Task: estimate the r2SCAN with HSE06 band edges result for Ta on the Al site in monoclinic TaAlO4 (space group C2/m) (growth conditions most conducive to defect formation).
Answer: formation energy with Fermi level at valence band top (charge 0) 1.64 eV

Task: estimate the HSE06+SOC result for electron transport in hexagonal Ga2Th (space group P6/mmm).
Answer: Seebeck coefficient at 300 K (doping 1e+18 per cm³) -40 μV/K, Seebeck coefficient at 300 K (doping 1e+19 per cm³) -40 μV/K, Seebeck coefficient at 300 K (doping 1e+20 per cm³) -38 μV/K and Seebeck coefficient at 300 K (doping 1e+21 per cm³) -28 μV/K